Computed values

Task: estimate the HSE06 hybrid DFT result for a neutral W-site vacancy ($\mathrm{V_{W}}$) (next to 2 Mo, 1 Nb and 5 W) in Mo$_{2}$W$_{5}$Nb in C2/m, monoclinic (24-site supercell, all Δμ = 0 relative to the elemental phases) (remark: doubtful: it includes the strain energy of another functional's geometry).
Answer: formation enthalpy 4.65 eV

Q: What does r2SCAN meta-GGA give for an I dopant on a Te site ($\mathrm{I_{Te}}$) (next to 4 Cd) in ordered Mg$_{0.25}$Cd$_{0.75}$Te in Pmm2, orthorhombic (dopant: I, 6.25%)?
A: The a is 4.664 Å, the cell length b is 9.266 Å, the unit-cell edge length c is 6.566 Å, the ⟨d$_{NN}$⟩ (dopant site, 4-fold coordination) is 3.087 Å and the per-atom volume change ΔV/V$_{0}$ is 1.691 %.

Q: What does HSE06 hybrid DFT give for MoNiB in P4/nbm, tetragonal?
A: The D(E) averaged from about 0.4 eV below to about 0.4 eV above E$_{F}$ is 0.488 states/eV per atom.

Q: What does PET-OMat-S (machine-learned potential) give for Ru$_{2}$WV$_{3}$ in Cmmm, orthorhombic?
A: The mean atomic volume is 13.9 Å3/atom.

Task: estimate the SevenNet-l3i5 (machine-learned potential) result for PuCaO$_{4}$ in R$\bar{3}$m, rhombohedral.
Answer: E$_{f}$ -2.83 eV/atom

Q: What does r2SCAN meta-GGA give for a neutral Pd-site vacancy ($\mathrm{V_{Pd}}$) (site 1 of 4) in Pd$_{4}$Zr$_{2}$HfAs$_{4}$ in P1, triclinic (33-atom host supercell)?
A: The mean outward relaxation of the nearest neighbours around the defect is -0.048 Å and the max. displacement of host atoms is 0.205 Å.

Q: What does HSE12 give for the (100) surface of Hf4ZrC2N3 in C2/m (14.0 Å film)?
A: The computed band gap is 0.00 eV.

Task: estimate the HSE03 result for VCu7Ru in Imm2.
Answer: computed band gap 0.00 eV

Task: estimate the r2SCAN meta-GGA result for a Pu dopant on a U site ($\mathrm{Pu_{U}}$) in USbS in P4/nmm, tetragonal (1 in every 8 substituted) (remark: doubtful: it includes the strain energy of another functional's geometry).
Answer: substitution energy E$_{sub}$ -0.93 eV

Q: What does r2SCAN meta-GGA give for a neutral Se vacancy (site 6 of 6) in Cd7SnS2Se6 in Cm (32-atom cell, from the pure elements)?
A: The formation enthalpy is 2.78 eV.

Q: What does r2SCAN meta-GGA give for a Co dopant on a Ni site ($\mathrm{Co_{Ni}}$) (12-fold site) in Cu$_{6}$Ni$_{6}$La in C2/m, monoclinic (1 in every 12 substituted) (remark: doubtful)?
A: The M$_{tot}$ per cell is 2.734 μ_B.

Task: estimate the HSE06 hybrid DFT result for a (010)-oriented Rb$_{5}$H$_{3}$Cl$_{2}$ surface in C2/m, monoclinic (8.7 Å slab) (remark: doubtful: the cells may differ in a second way, such as a distortion that only some of them made, so their differences needn't come from the stated change).
Answer: specific surface energy 0.19 J m⁻²

Task: estimate the DFT (PBEsol) result for AlRaSiH in P3m1, trigonal.
Answer: median optical transition energy 2.588 eV

Q: What does DFT (PBEsol) give for Rb2GeClBr3 in Immm (remark: without LO-TO splitting)?
A: The ω$_{max}$(Γ) is 127 cm^-1.

Task: estimate the HSE06 hybrid DFT result for a neutral Rh-site vacancy ($\mathrm{V_{Rh}}$) in Hg$_{2}$Rh in P4/mmm, tetragonal (24-atom host supercell).
Answer: D(E) averaged from about 0.4 eV below to about 0.4 eV above E$_{F}$ 0.299 states/eV per atom

Q: What does HSE06 hybrid DFT give for a neutral Se-on-Hf antisite (next to 2 S and 4 Se) in a sheet of HfSSe (36-atom cell)?
A: The conduction band minimum below the vacuum level is 4.79 eV.

Task: estimate the DFT (PBEsol) result for Sr substituting for In in rock-salt InSe in Fm-3m (1 in 16).
Answer: D(E) averaged from about 0.4 eV below to about 0.4 eV above E$_{F}$ 0.434 states/eV per atom

Task: estimate the r2SCAN meta-GGA result for Zn$_{6}$Mg$_{2}$Cs$_{2}$As$_{5}$P in Fmm2, orthorhombic.
Answer: CBM effective mass 0.23 mₑ

Q: What does r2SCAN meta-GGA give for Gd$_{4}$Ca$_{3}$O$_{9}$ in R3, rhombohedral?
A: The maximum local spin moment is 6.765 μ_B.

Task: estimate the HSE06 hybrid DFT result for a Zn dopant on an Ag site ($\mathrm{Zn_{Ag}}$) in Ag$_{2}$Ti$_{3}$ in I4/mmm, tetragonal (1 in every 18 substituted) (remark: doubtful: the cells may differ in a second way, such as a distortion that only some of them made, so their differences needn't come from the stated change).
Answer: substitution energy E$_{sub}$ -0.66 eV

Task: estimate the AM05 result for AlFe$_{5}$Ti$_{4}$ in P4/mmm, tetragonal.
Answer: D(E) averaged from about 0.4 eV below to about 0.4 eV above E$_{F}$ 0.679 states/eV per atom

Task: estimate the SCAN result for NbK$_{3}$O$_{2}$Se$_{2}$ in Fmm2, orthorhombic.
Answer: CBM effective mass 1.05 mₑ

Q: What does vdW-DF give for a Cd dopant on a Sb site ($\mathrm{Cd_{Sb}}$) in InSn$_{2}$SbTe$_{5}$ in P2$_{1}$, monoclinic (1 in every 4 substituted) (remark: doubtful: it includes the strain energy of another functional's geometry)?
A: The substitution energy E$_{sub}$ is -0.02 eV.

Task: estimate the DFT (PBEsol) result for Cd$_{2}$CaTeO$_{6}$ in R3, rhombohedral.
Answer: static k value 13.0

Task: estimate the r2SCAN meta-GGA result for a neutral C-site vacancy ($\mathrm{V_{C}}$) (site 5 of 7) in TiNb$_{3}$Hf$_{3}$C$_{7}$ in Cm, monoclinic (42-atom host supercell).
Answer: D(E) averaged from about 0.4 eV below to about 0.4 eV above E$_{F}$ 0.253 states/eV per atom

Task: estimate the TASK result for MgLa2ZrO6 in P21/c.
Answer: computed maximum bandgap in the neighbourhood of the Fermi energy 5.434 eV and computed occupied-unoccupied gap 5.434 eV

Q: What does MACE-MPA-0 (machine-learned potential) give for a neutral Ti-on-Pt antisite (site 2 of 5) in Ti3NbPt12 in P4/mmm (32-atom cell, from the pure elements)?
A: The formation enthalpy is -0.72 eV.

Task: estimate the r2SCAN meta-GGA result for a neutral S-site vacancy ($\mathrm{V_{S}}$) (site 1 of 2) in ordered CdS$_{0.8}$Se$_{0.2}$ in R$\bar{3}$m, rhombohedral (30-site supercell, all Δμ = 0 relative to the elemental phases).
Answer: formation enthalpy 2.98 eV

Task: estimate the rMS-RPBEl result for Cu$_{2}$AuPdLu$_{4}$ in Pm, monoclinic (remark: doubtful: it includes the strain energy of another functional's geometry).
Answer: E$_{f}$ -0.61 eV/atom

Q: What does HSE06 hybrid DFT give for Ni substituting for Pd (4-fold site) in La2Pd3CuAl4 in P-4m2 (1 in 12) (remark: doubtful: it includes the strain energy of another functional's geometry)?
A: The substitution energy E$_{sub}$ is 1.12 eV.

Task: estimate the mTASK result for AlMo$_{4}$GeC$_{2}$ in P$\bar{6}$m2, hexagonal.
Answer: D(E) averaged from about 0.4 eV below to about 0.4 eV above E$_{F}$ 0.518 states/eV per atom

Q: What does MS1 give for an Y dopant on a Pb site ($\mathrm{Y_{Pb}}$) in B1 PbSe (1 in every 16 substituted) (remark: doubtful: it includes the strain energy of another functional's geometry)?
A: The substitution energy E$_{sub}$ is -2.98 eV.